Simulation summary

## Ta2Ir2Au [P4/mbm], Ti substituting for Ta, 25% Ti
r²SCAN+SOC results
DOS within ~0.4 eV of EF: 0.537 states/eV per atom